Zr5FePt3 (P63/mcm) by r²SCAN -> volumetric mass density 10.83 g/cc, energy relative to competing phases 128 meV atom⁻¹, E_coh 6.29 eV/atom, total DOS at the Fermi energy 0.91 per eV per atom
CsGaCl4 (I-4) by optB86b-vdW -> volumetric mass density 3.21 g/cc, energy relative to competing phases -69 meV atom⁻¹